Simulation summary

According to HSE06, Y_{Al}–B_{Al} in wurtzite aluminum nitride (P6_3mc, no. 186) (Q = +1, S = 1/2, point group ~Cs) has a total net spin on aluminum atoms of 0.01 electrons, a total net spin on boron atoms of 0.00 electrons, a total net spin on nitrogen atoms of 0.99 electrons and a total net spin on yttrium atoms of 0.00 electrons.